Formula  Space group  Method  Remark  Electron effective mass m* [m0]
HfTi2SiO8  Imm2  r2SCAN meta-GGA  -  1.91
Bi2Sb2S2Te3Se  Cm  r2SCAN+D3(BJ)  doubtful  0.20
MgCd2ZnS4  R3m  DFT (PBEsol)  -  0.17
Li2SnGeSe2S2  Cm  r2SCAN meta-GGA  -  0.53
MgSiO3  R32  r2SCAN+D3(BJ)-ATM  -  0.40
Hf2TiO6  C2/m  r2SCAN+D3(BJ)-ATM  -  1.85
SrAl2HfO6  R3  HISS  -  1.13
AgAsO3  C2/m  DFT (PBEsol)  doubtful: the gap is so narrow that the bands may be inverted  0.21
RbNa2TeF  P4/mmm  r2SCAN meta-GGA  -  0.27
NaCdTeI  R3m  r2SCAN meta-GGA  -  0.37
Al3InGa2As2P4  C2  r2SCAN meta-GGA  -  0.37
Cs2Sb2STe3  P1  AM05  -  0.95
LiYPdSi  F-43m  DFT-LDA  -  0.51
Ba2SrTiSn2O9  P-3m1  AM05  -  0.37
LiBrF4  I-4  TASK  -  3.59
BaAl2Te4  Cccm  r2SCAN+SOC  -  0.34